| Crystal | System | Functional | Remark | s contribution to the local spin moment in the PAW sphere [electrons] | p-orbital spin population in the atom's PAW sphere [electrons] | l = 2 spin population in the atom's PAW augmentation sphere [electrons] |
|---|---|---|---|---|---|---|
| InGaZnO4 in the amorphous phase | In atom (neighbours O at 2.09, 2.12, 2.13 and 2.24 Å; H at 2.12 Å; nearest metal Ga at 3.27 Å; 2.12 Å from the defect) at an O vacancy holding one H (charge 0; as H on metal; the missing O was bonded to 3 In and 1 Zn; nearest metals Zn at 1.8 Å, In at 1.9 Å, In at 2.3 Å, In at 2.3 Å and Ga at 3.5 Å) | HSE06 on r2SCAN geometries | a learned potential made the glass; it may ionize in a larger cell; this form is never the stable one in HSE06 | 0.014 | 0.015 | 0.004 |